Computed values

With r2SCAN, we obtain for Fe2P-type Pd₂Ge a bulk elastic modulus of 168 GPa.

With r2SCAN, we obtain for V5Fe2Si in Pn-3m a ρ of 6.57 g/cm^3, an energy above the convex hull of competing phases of 106 meV atom⁻¹, an E_coh of 4.87 eV/atom and a density of states at the Fermi level of 0.37 per eV per atom.

Calculations on V₃LaO₆ in P2₁2₁2₁ with r2SCAN+U yield an E_form of -2.86 eV/atom.

Calculations on RhLaS₃ in Pnma with r2SCAN yield a theoretical min. direct gap of 0.93 eV.